Task: estimate the TASK on r2SCAN geometries result for P6_3mc ZnO with a substitutional Sc_Zn concentration of 5.9×10²⁰ cm⁻³ (1.39% of Zn sites) (without spin-orbit coupling, periodic arrangement of neutral dopant atoms, undoped bulk r2SCAN cell dimensions) (remark: the same calculation in HSE06 missed its lab check).
Answer: Burstein–Moss shift ΔE_BM (undoped host, rigid bands, same electron concentration) 0.882 eV, optical effective mass for the same electron doping modeled by a rigid Fermi-level shift in the undoped host 0.398 m0 and unscreened plasma energy of the undoped host in the rigid-band approximation at the same electron concentration 1.43 eV

Q: What does r2SCAN with semicore states give for an In atom (bonded to 6 O at 2.07 to 2.46 Å) in amorphous In-Zn oxide (In:Zn = 2:1) (defect-free, quenched sample 7) (remark: such values missed their lab check, which had only other elements; a learned potential made the glass; the sign means little, as η is near 1)?
A: The ¹¹⁵In quadrupolar coupling constant C_Q is 325 MHz.

Q: What does rev-vdW-DF2 give for SiHI2 adsorbed on (111)-oriented, Ni/Si-terminated NiSi after prior adsorption of 8.6 CO per nm² (A = 1.16 nm²) (remark: the layer rearranges into a higher form than its reference, and a lower one may exist)?
A: The shortest bond from adsorbate Si to surface Si is 2.37 Å, the r_max(I–Si), adsorbate-internal bonds is 2.46 Å and the Si–H bond distance in the adsorbate is 1.49 Å.

Q: What does r2SCAN+rVV10 give for the band of the C-H stretch of CH3 bonded to two Rh (the higher in wavenumber of 2 such; one mode per cell) at the reacting site before the step Me* + H* → CH4 (earlier: CH4 dissociates at a bond to H) on clean (111) surface of rhodium (simulation cell of 1.0 nm²)?
A: The bond length averaged over the stretching bonds is 1.095 Å and the bond-projected interatomic force constant in Cartesian coordinates is 29.8 eV/Å².

Q: What does r2SCAN+rVV10 give for the removal of one surface atom as AuI(g) on I-covered Au(100) at a coverage of 0.7 I atoms/nm², starting from the clean surface (cell area 1.34 nm²) (remark: not checked against measurements; an upper bound)?
A: The E_removal (easiest site found, any ligands from the surface) is 4.04 eV.

Task: estimate the HSE06 hybrid DFT result for interstitial Al in zinc-blende InP (F-43m) (in the lowest form on its migration path) (remark: a rival form or path lies close; the same calculation in r2SCAN missed its lab check).
Answer: one third of the trace of the isotropic elastic dipole tensor, Tr(P)/3, in the +1 charge state with the Fermi energy at the valence-band edge (positive if the defect expands the lattice) 9.7 eV

Q: What does DD-RSH-CAM give for interstitial Pd in Si2CN4 (Aea2) (remark: a lower state may be missing; less sure for a partly filled d or f shell; this method missed its lab check)?
A: The transition level ε(+2/+1) measured from the VBM is 1.31 eV, the transition level ε(+2/+1) measured down from the CBM is 6.15 eV, the transition level ε(+1/0) measured from the VBM is 3.76 eV and the transition level ε(+1/0) measured down from the CBM is 3.70 eV.

Q: What does r2SCAN meta-GGA give for O migration by the interstitial mechanism in TiTaN2 (I41/amd) (on the way O takes a site of N and pushes that atom out, at the highest saddle for diffusion in three dimensions, O next to 2 Ti and 2 Ta and 2 N, host N displaced off the lattice sites) (remark: the real crystal is probably full of vacancies, unlike this ideal one)?
A: The shortest O-Ti interatomic distance is 1.86 Å, the shortest O-Ta interatomic distance is 1.94 Å, the shortest O-N interatomic distance is 2.14 Å and the distance from O to the nearest ideal N lattice site (vacant) is 1.02 Å.

Task: estimate the DD-PBE0 on HSE06 geometries result for substitutional O on the N site paired with a vacancy on the B sublattice in BN (F-43m) (charge -1, spin 1/2, about Cs symmetry, nucleus: B with 4 N at 1.51 to 1.59 Å, 1.51 Å from the atom with the most spin).
Answer: ¹¹B Fermi contact term A_iso -18.0 MHz, axial part b of the boron-11 hyperfine tensor (where A∥ = a + 2b) 2.57 MHz, C_Q(¹¹B) 0.48 MHz and integrated spin magnetization in the atom's Voronoi volume -0.008 electrons

Task: estimate the PBEsol on HSE06 geometries result for substitutional Ti on the Hf site paired with a H interstitial defect in HfO2 (Pca21) (charge -2, spin 1/2, about C1 symmetry, nucleus: O with 2 Hf at 2.02 to 2.12 Å and 1 Ti at 2.12 Å, 2.12 Å from the atom with the most spin) (remark: the electron may be partly the host's own).
Answer: isotropic ¹⁷O HFCC 2.97 MHz, electron–nuclear dipolar coupling constant T for ¹⁷O (A∥ = A_iso + 2T) -2.16 MHz, ¹⁷O quadrupolar coupling constant C_Q 1.59 MHz and integrated spin magnetization in the atom's Voronoi volume 0.018 electrons

Q: What does HSE06-D3(BJ)//r2SCAN+rVV10 give for the reaction O-H* + ZrCp(NMe2)3 → O-Zr(C5H5)(NMe2)2* + HNMe2 (first ligand exchange) on hydroxylated β-Ga2O3(010) with 5.8 terminal and 5.8 bridging OH/nm² (surface supercell of 1.37 nm²) (remark: r2SCAN+rVV10 missed its lab check on barriers; a barrierless path may exist; a lower path may exist; the path ends above the lowest product, and the step's own rise may be far lower)?
A: The energetic span δE, max(E_j − E_i) with state j after state i, desorption included is 0.27 eV.

Q: What does r2SCAN on r2SCAN+rVV10 geometries give for a surface Co atom (bonded to 9 Co, and to 2 C of the adsorbate; 0.2 Å above the adsorbate-free surface's top heavy atom; one of 2 alike) beside intact adsorbed RuCp2 on clean (0001) surface of cobalt (coverage 1.19 × 10¹⁴ cm⁻²) (remark: partly dissociated, with a bond stretched by over 18%; at best metastable, as a reacted form is lower)?
A: The ground-state Bader charge of Co is 0.12 e, the Bader charge on Co in the core-hole state, including the charge of the hole is 0.01 e, the ground-state local spin moment of Co is 1.62 μB and the local spin moment m_s(Co) with the core hole present is 0.37 μB.